{"formula": "InHgPt", "sg": "P3m1, trigonal", "case": "Cd_In (site 3 of 3), 1/12 substitution", "xc": "optB86b-vdW", "remark": "doubtful: it includes the strain energy of another functional's geometry", "ΔE_sub [eV]": 0.34}